Calculated properties

At the DFT-PBEsol level, a (110)-oriented film of TiNbRu$_2$ (about 9 Å thick) shows a work function of 4.54 eV.
At the DFT-PBEsol level, ZnO in F-43m shows a calculated band gap of 0.59 eV. As measured, it has a band gap of 3.27 eV (zinc blende).
According to SCAN, trigonal NbS in P$\bar{3}$m1, #164 has a density of states within about 0.4 eV of the Fermi level of 0.601 states/eV per atom.
At the PBE+D3(BJ) level, rhombohedral Bi$_2$O$_3$ in R$\bar{3}$c, #167 (remark: doubtful: it includes the strain energy of another functional's geometry) shows a formation energy of -1.27 eV/atom. Measurements on Bi2O3 (P21/c) find a formation enthalpy of -577 kJ/mol (298 K).